Computed values

MS0 predicts that Pt_Cu (site 1 of 3) in AuCu6Sn5 (P-6m2, No. 187) (on 1 of 18 sublattice sites) (remark: doubtful: it includes the strain energy of another functional's geometry) has an energy of substitution of -1.2 eV.
HSE gives RuPdGa2(110) (Fm-3m, No. 225) (d_slab = 6.4 Å) (remark: doubtful) a N(E) within ~0.2 eV of EF of 0.347 states/eV per atom.
MACE-MPA-0 (machine-learned potential) gives ordered YbNi2As1.5P0.5 (Amm2, No. 38) a K0 of 103 GPa.
HSE12 gives FeRhPd(110) (P4/nmm, No. 129) (d_slab = 5.7 Å) (remark: doubtful) an electron work function of 4.6 eV.